monoclinic Mn<sub>2</sub>O(BO<sub>3</sub>) in P2<sub>1</sub>/c, monoclinic by r2SCAN+U → cell volume per atom 10 Å3/atom
triclinic Co(C<sub>4</sub>H<sub>6</sub>N<sub>8</sub>)(N<sub>3</sub>)<sub>2</sub> in P-1, triclinic by r2SCAN+rVV10 → layer thickness z<sub>max</sub> − z<sub>min</sub> from atomic coordinates 2.98 angstrom, center-to-center distance between adjacent layers in the bulk 4.00 angstrom, shortest interlayer contact distance d<sub>min</sub> 2.43 angstrom